Simulation summary

1. non-crystalline Zr0.51Ta0.34Al0.15O2.1: r2SCAN+rVV10 (remark: a learned potential made the glass) dens. 6.09 g/cc
2. non-crystalline Bi0.54Ti0.27Zn0.19O1.54: r2SCAN+rVV10 (remark: a learned potential made the glass) mass density ρm 7.191 g/cc, elastic modulus 63.361 GPa, mean cation coordination number 5.168, mean bond length ⟨d⟩ 2.145 Å, formation energy per atom (E_form) -1.983 eV atom⁻¹
3. non-crystalline Ta0.55Si0.45O2.27: r2SCAN+rVV10 (remark: a learned potential made the glass) mass density ρm 5.230 g/cc, elastic modulus 76.956 GPa, mean cation coordination number 4.824, mean bond length ⟨d⟩ 1.824 Å, formation energy per atom (E_form) -2.987 eV atom⁻¹
4. non-crystalline Zn0.79Al0.21O1.1: r2SCAN+rVV10 (remark: a learned potential made the glass) mass density ρm 4.917 g/cc, elastic modulus 97.477 GPa, mean cation coordination number 4.126, mean bond length ⟨d⟩ 1.938 Å, formation energy per atom (E_form) -1.947 eV atom⁻¹